CaTa4S8 (P63/mmc, hexagonal) was studied in DFT (r2SCAN), where its N(EF) with SOC equals 0.29 per eV per atom and its spin-orbit-corrected cohesive energy E_coh equals 5.74 eV atom⁻¹.

Within DFT (r2SCAN), CaMg6Al (Amm2) is found to have a hyperbolic window width of 0.00 eV and a mean imaginary part of the interband dielectric function from 800 to 2500 nm of 54.

Cm2MoN4 (Fddd, orthorhombic) was studied in DFT (r2SCAN), where its energy offset ΔE to the next same-spin valence band equals 0.00 eV.

Within DFT (r2SCAN), YPd3O6 (Cmmm) is found to have an electric field gradient Vzz at Y of -8.72 ×10²¹ V/m² and an asymmetry parameter of the electric field gradient at Y of 0.33.